DFT results

HSE06 ΔSCF on r2SCAN geometries gives the O atom (of those within 4 Å) whose 1s level changes most at an O vacancy holding one H (charge -1; with two electrons trapped on metals) in amorphous Ga-Zn oxide (Ga:Zn = 1:1) (remark: not checked against measurements; a learned potential made the glass; some sites may ionize in a larger cell; some sites aren't minima in HSE06; some sites include a lasting rearrangement of the glass) a 1σ spread of the O 1s core-level binding-energy shift over 27 sites of 0.42 eV.